{"compound": "cubic iron (Fe)", "space_group": "Im3̄m, #229", "system": "diffusion of interstitial B, ferromagnetic state, at 1 bar B₂H₆ and 1 bar H₂, dilute-solution approximation, ignoring compound formation", "method": "RPBE + harmonic transition-state theory", "remark": "this method missed its lab check on diffusivities", "base-10 logarithm of the permeability in atoms per meter per second at 100 °C": 9.5}
{"compound": "reaction of gaseous Mo(C₆H₆)₂ with 8 SiHCl₃(g) to give solid MoSi₂, 2 C₆H₆(g), 6 SiCl₄(g) and 4 H₂(g)", "method": "RPBE//rev-vdW-DF2", "remark": "this method missed its lab check, putting depositions too far uphill", "reaction energy (electronic) [eV]": -2.60, "Gibbs free energy of reaction at 200 °C and 1 bar partial pressure of each gas [eV]": -3.89, "Gibbs free energy of reaction at 300 °C and 1 bar partial pressure of each gas [eV]": -4.13, "Gibbs free energy of reaction at 400 °C and 1 bar partial pressure of each gas [eV]": -4.37}
{"compound": "single Ga interstitial in amorphous SiO₂ containing one OH group for every six Si atoms", "system": "q = +1, midgap Fermi level, mean over the most stable site in each supercell", "method": "r2SCAN+rVV10 on r2SCAN geometries", "remark": "not checked against measurements; the glass is a bond-switching model", "solution energy with bulk gallium as the reference state [eV]": 0.44, "solution energy relative to a free gallium atom [eV]": -2.59}
{"compound": "a 2-atom In cluster on monolayer MoTe2", "system": "lowest flat-lying form", "method": "r2SCAN+rVV10", "shortest intracluster In–In distance [Å]": 3.28, "d_min to surface Te [Å]": 3.04, "Σq_Bader over the cluster atoms [e]": 0.66, "cluster net spin magnetic moment from Hirshfeld analysis [μB]": 0.7, "E_adh, frozen free-cluster reference (positive = bound) [eV]": 1.48}
{"compound": "Nb in place of one Ta atom 3.3 Å below the Si-terminated TaSi2(10-12) surface", "method": "RPBE on rescaled rev-vdW-DF2 geometries", "remark": "the same calculation in rev-vdW-DF2 missed its lab check on pure metals", "substitutional formation energy E_form (Nb supplied by solid niobium, Ta removed to solid tantalum) [eV]": -0.22, "impurity segregation energy, E(this site) − E(same site type 4.2 Å deep) [eV]": 0.01}
{"compound": "GaN(101̄0) passivated with one NH₂ group on every outermost Ga and one H atom on every outermost N", "system": "band of the wag of NH2 bonded to Ga and Hf (one mode per cell) at the reacting site after the step N-H* + HfCl4 → N-HfCl3* + HCl, cell area 1.0 nm²", "method": "GGA-PBEsol", "remark": "not checked against measurements; the product may have lower forms", "infrared intensity per cell for polarization perpendicular to the surface [km/mol]": 26}
{"compound": "surface reaction AlF₂_ads → AlF_ads + F_ads on single-crystal Pt(111)", "method": "r2SCAN+rVV10//rev-vdW-DF2", "remark": "the same calculation in rev-vdW-DF2 missed its lab check", "forward activation barrier from the adsorbed reactant [eV]": 1.56}
{"compound": "monoclinic hafnium oxide", "system": "F_O-S_O pair, charge 0, spin 1/2, on the O site with 3 Hf at a mean 2.08 Å and the O site with 3 Hf at a mean 2.08 Å, about C1 symmetry, nucleus: F with 3 Hf at 2.14 to 2.30 Å, part of the defect, 2.3 Å from the atom with the most spin", "method": "PBEsol on HSE06 geometries", "remark": "this charge is never the stable one", "Voronoi atomic spin population ρ [electrons]": 0.041}